When the (110) surface of Sc3MoN4 (P2/c) (film thickness 7.9 Å) is calculated with HSE12, the ionisation energy is 2.88 eV.
When a Sc(Mo) center in ordered W0.5Mo0.5STe (P2_1/m) (1-in-4 replacement) is calculated with HSE06+D3(BJ), the substitution energy E_sub is -1.40 eV.
When ordered Hf0.8Zr0.2S1.8Te0.2 (P3m1) is calculated with HSE06+D3(BJ), the DOS near EF (about ±0.4 eV) is 0.159 states/eV per atom.
We ran hybrid DFT (HSE06) on an As(Co) center in Co2AlSi2 (P-3m1) (1-in-12 replacement) (remark: doubtful: it includes the strain energy of another functional's geometry) and found that its substitution energy E_sub is 3.13 eV.
When the (100) surface of Cs2MgSnTe4 (I-42m) (4.5 Å film) is calculated with hybrid DFT (HSE06), the surface energy γ is 0.16 J/m^2.
We ran DFT-PBEsol on N substituting for O in a sheet of TeO3 (1 in 24) (remark: doubtful) and found that its computed widest gap in the density of states around EF is 1.085 eV.
When Ru2Si (Pnma) is calculated with DFT-PBEsol, the ΔHf is -0.43 eV atom⁻¹.
When a neutral V(Ru) center in Sc4RuCu2Zn (R-3m) (vs. pure elements, 32 atoms/cell) is calculated with DFT-PBEsol, the formation energy is 1.89 eV.
We ran PET-MAD-S 1.6 (machine-learned potential) on the (11-20) surface of Pd2CuIn (P3m1) (film thickness 5.8 Å) and found that its surface energy γ is 1.02 J/m^2.
When a neutral Y(Po) center in YPo (Fm-3m) (32-site supercell, μ_Y at the Y-rich limit) is calculated with PET-MAD-S 1.6 (machine-learned potential), the formation energy is 2.33 eV.
We ran MACE-MPA-0 (machine-learned potential) on the (10-10) surface of Ti2V4W3 (P-3m1) (11.3 Å film) and found that its surface energy γ is 2.72 J/m^2.
When a Hf(Zr) center in ZrAu2Al (Fm-3m) (1-in-8 replacement) is calculated with r²SCAN+rVV10, the DOS near EF (about ±0.4 eV) is 0.303 states/eV per atom.
We ran DFT-PBEsol on a neutral V(Mg) center (site 2 of 2) in ordered Mg0.5Zn0.5O (C222) (24 atoms per supercell) and found that its net spin magnetization integrated over the cell is 2 μB and its maximum local spin moment is 0.370 μB.
When ordered Rb0.5K0.5PtO2 (Amm2) is calculated with MACE-MPA-0 (machine-learned potential), the volume per atom is 20.8 A^3/atom.
We ran hybrid DFT (HSE06) on the (100) surface of CaRuIrSi2 (I-4m2) (film thickness 4.1 Å) and found that its computed E_gap is 0.00 eV.
We ran hybrid DFT (HSE06) on a Mn(Sn) center in Sr3Sn2O7 (Cmcm) (1-in-8 replacement) and found that its computed widest gap in the density of states around EF is 3.550 eV, its computed E_gap (HOMO-LUMO) is 3.550 eV, its net spin magnetization integrated over the cell is 3 μB and its maximum local spin moment is 2.781 μB.